Compound; Space group; Case; Theory; Remark; Result
Al3V4; I4/mmm; (100) slab, 4.7 Å film; DFT-PBEsol; -; density of states within about 0.2 eV of the Fermi energy 0.784 states/eV per atom
CuSbSnS4; Imma; Pb_Sn center, 1 in 4; DFT-PBEsol; -; density of states within about 0.4 eV of the Fermi energy 0.320 states/eV per atom
Zr2MnIr2NiAl2; P-4m2; neutral Ir vacancy (site 1 of 2), 32-atom cell, from the pure elements; DFT (r2SCAN); doubtful: the cells may be in different spin or electronic states, so their differences needn't come from the stated change; formation energy E_f 1.91 eV
Rh2La; P63/mmc; (10-10) slab, 9.3 Å film; DFT-PBEsol; -; surface energy γ 1.59 J/m^2